First-principles data

Calculations on zinc tin nitride (ZnSnN2) [P3m1] (lattice parameters set to MnSnN2 values) with r2SCAN yield a theoretical band gap of 0.0 eV. Calculations on Sn8SSe7 [Cm] with rev-vdW-DF2 yield a volume of 27 Å³/atom. With PBE, we obtain for LiI [P63mc] (-1.5% biaxial strain in the (0001) plane) an electron effective mass of 0.34 m_e. Calculations on InSbSe3 [Immm] with MACE-MPA-0 (machine-learned potential) yield a volume of 26 Å³/atom.